DFT results

formula & symmetry & system & method & result \\
\hline
NaNiSe & P4/nmm & spin polarization neglected & r²SCAN & heat of formation -0.56 eV per atom \\
SiThZn & P63/mmc & - & r²SCAN & volume per atom 21.0 Å³/atom \\